Calculated properties

When the second transition state in the aqueous cleavage of the Sn-O bond of Sn(OH)3-OIn(OH)2(H2O) (a cluster model of an oxide of In, Ga, Zn or Sn, such as IGZO or ITO) by HF with H3O⁺ (3 further explicit waters, etchant at 1 mol/L, its parts already together, a path on which the metal first binds the new group; at this point: 2 H transfers) is calculated with B3LYP-D4/C-PCM, the Sn(central)–O(leaving) bond length is 2.235 Å and the imaginary-mode frequency ν_i (magnitude) is 654 cm^-1.